Calculated properties

formula, space group, case, theory, remark, surface energy [J/m2]
In5Sn (10-10) surface, R32, 4.9-Å-thick slab, DFT (LDA), doubtful: it includes the strain energy of another functional's geometry, 0.55
SrLaCu2As2 (11-20) surface, P-3m1, 8.3-Å-thick slab, DFT-r2SCAN, -, 1.11
Mg3S2Se (010) surface, Immm, 7.9-Å-thick slab, DFT-r2SCAN, -, 0.47
VTi3C3N (11-20) surface, R3m, 6.0-Å-thick slab, DFT-PBEsol, -, 3.58
RuAl2, Fddd, "(010) surface, 6.0 Å film", HSE03, doubtful: it includes the strain energy of another functional's geometry, 2.64
Ni7Si3, C2/m, "(100) surface, 17.9 Å film", PET-OMat-S (machine-learned potential), -, 2.01
SrAu2Cu (10-10) surface, R-3m, 5.1-Å-thick slab, DFT-HSE06, doubtful: it includes the strain energy of another functional's geometry, 0.82
Ga5N2P2As (100) surface, Imm2, 7.3-Å-thick slab, DFT (LDA), doubtful: it includes the strain energy of another functional's geometry, 0.96
FeCoSn4 (100) surface, I422, 9.5-Å-thick slab, DFT-PBEsol, -, 1.06
Sc3AgIn2 (10-10) surface, P-3m1, 8.5-Å-thick slab, BEEF-vdW, doubtful: it includes the strain energy of another functional's geometry, 1.15
Nb11Mo (010) surface, Cmmm, 20.8-Å-thick slab, PET-OMAD-S (machine-learned potential), -, 2.15
La3RhPt2Sn3 (10-10) surface, P-62m, 13.1-Å-thick slab, PET-MAD-S 1.6 (machine-learned potential), -, 1.10
Pb2SnS2Te (10-10) surface, P-3m1, 11.1-Å-thick slab, PET-OMat-S (machine-learned potential), doubtful: the cell's symmetry or starting geometry may have kept it from a lower structure, 0.26
ScZrTi2P2 (100) surface, I4mm, 7.3-Å-thick slab, DFT-PBEsol, -, 2.10
Ga3B2P3Sb2, R3m, "(11-20) surface, 3.8 Å film", vdW-DF2, doubtful: it includes the strain energy of another functional's geometry, 0.19
Ti2MoAl (110) surface, P4/mmm, 6.8-Å-thick slab, DFT-PBEsol, -, 2.31